Computed values

When Hf4Pt4TlInSb2 (I-4, #82) is calculated with PET-OMat-S (machine-learned potential), the atomic volume is 22 Å^3/atom.
We ran SG4 on Zn3SbI3 (Pm, #6) and found that its harmonic mean of the directional hole effective masses is 0.229 m_0.
We ran PBE0 on SiGeO4 (Cmmm, #65) and found that its calculated band gap is 5.5 eV.
We ran PBEsol+SOC on Ag2CuSn (Fm-3m, #225) and found that its calculated band gap is 0.0 eV.
When Hg5STe4 (Imm2, #44) (ε_biax = +3% in the (010) plane) is calculated with Stillinger-Weber (force field), the atomic volume is 33 Å^3/atom.
We ran r²SCAN+SOC on Ba2SrIrO6 (Fm-3m) and found that its maximum spin magnetic moment on a single atom is 1.554 Bohr magnetons and its largest magnitude of the atomic orbital moment μ_L is 0.037 Bohr magnetons.
We ran r²SCAN+rVV10 on orthorhombic MnAl6 (-2.25% strain along the [001] axis, no transverse cell relaxation) and found that its mean density of states in a window of roughly ±0.4 eV centred on E_F is 0.310 states/eV per atom, its strain energy per atom is 4.529 meV atom⁻¹ and its uniaxial stress (+ tensile, − compressive) is -4.558 GPa.
We ran GGA-PBEsol on alpha-Na2UO4 (strained +1.5% in shear between [010] and [100]) and found that its lowest ω_opt(Γ) (< 0 if imaginary) is 55.67 cm-1, its direction-averaged optical dielectric constant is 3.833 and its static refractive index n(0) averaged over directions is 1.958.